First-principles data

ZrTe2, freestanding sheet; DFT-PBE; work function 4.90 eV